rev-vdW-DF2 on r2SCAN+rVV10 geometries predicts that Ti adatom on a free-standing 1H-WSe$_2$ monolayer with a nearest-neighbour Se divacancy in the top layer (remark: the same calculation in r2SCAN+rVV10 missed its lab check) has a maximum binding energy over all sites, relative to the free atom (positive = bound) of 5.50 eV and an energy change from an adatom on the pristine sheet to the most stable site of -3.75 eV.